Calculated properties

triclinic SrAs2S4 (No. 1), neutral Cu in an interstitial position, vs. pure elements, 35 atoms/cell by r2SCAN meta-GGA → formation energy 0.4 eV
(0 0 1) orthorhombic FeCoNi3 surface (No. 63), 3.5 Å thick film by HISS (remark: doubtful: it includes the strain energy of another functional's geometry) → E_surf 1.5 J m-2
(11-20) rhombohedral CuGePS surface (No. 160), 5.6 Å thick film by r2SCAN meta-GGA → WF 5.4 eV
Na2YScSe4 (P2/m), neutral Sc vacancy, 32-atom cell, from the pure elements by DFT (PBEsol) (remark: doubtful) → formation energy 7.7 eV
(1 1 0) monoclinic Rb2TcCl2I4 surface (No. 12), 6.1 Å thick film by HSE06 hybrid DFT (remark: doubtful: the run may have ended in a false, metastable or unconverged electronic or spin state) → WF 5.7 eV
monoclinic Sc2FeZnC (No. 12) by r2SCAN meta-GGA → volume per atom 15 Å3/atom
monoclinic In3Al4P2As5 (No. 8) by DD-RSH-CAM → theoretical Eg 2.0 eV
RbLi2InCl6 (R-3), (11-20) surface, 6.4 Å film by HSE06 hybrid DFT → E_surf 0.1 J m-2
(0001) rhombohedral BaPb3 surface (No. 166), 22.9 Å thick film by MACE-MPA-0 (machine-learned potential) → E_surf 0.3 J m-2
MnTa2F12 (P-1), sheet, 1 layer by r2SCAN+rVV10 → average nearest-neighbor distance 1.915 Å, thickness t measured between outermost atomic centres 7.559 Å, a 4.977 Å, lattice parameter b 5.469 Å
trigonal Ag5Cu (No. 164) by r2SCAN meta-GGA → a 2.872 Å, c-axis length 13.77 Å
cubic TiNb3CN3 (No. 221), neutral vacancy on the C sublattice, periodic cell with 32 atoms by SCAN+rVV10 → N(E) within ~0.4 eV of EF 0.433 states/eV per atom
(1 1 0) tetragonal Ni5Ga4Al surface (No. 123), 4.1 Å thick film by DFT (PBEsol) → E_surf 1.4 J m-2
orthorhombic Sc2InN3 (No. 63) by r2SCAN meta-GGA → a 4.562 Å, lattice parameter b 13.66 Å, c-axis length 4.551 Å
Sr2TcO4, (001)-oriented film, approximately 13 Å thick by TM → N(E) within ~0.2 eV of EF 0.338 states/eV per atom
ZrCo2P2 (I4/mmm) by DFT (PBEsol) → a 3.658 Å, c-axis length 9.284 Å, crystal density 7.245 g cm⁻³, average nearest-neighbor distance 2.311 Å, shortest nearest-neighbor distance 2.183 Å